Calculated properties

We ran r2SCAN on IrPdCuSn (F-43m) and found that its DOS(E_F) is 0.46 per eV per atom.
When IrZn2Ga (P63/mmc) is calculated with r2SCAN, the iridium 5d density of states at the Fermi energy per eV per iridium atom is 0.60, the zinc 3d density of states at the Fermi energy per eV per zinc atom is 0.013, the gallium 4s density of states at the Fermi energy per eV per gallium atom is 0.067 and the gallium 4p density of states at the Fermi energy per eV per gallium atom is 0.58.
When Ag4MgPd3O8 (C2/m) is calculated with r2SCAN, the net magnetization is 0.044 T and the DOS spin polarization at E_F is 4 %.
When C9H4N2O4Pb (P21/c) is calculated with r²SCAN+rVV10, the effective mass of electrons along the crystallographic c axis is 5.3 m₀ and the electron effective mass m_e* along the b direction is 12 m₀.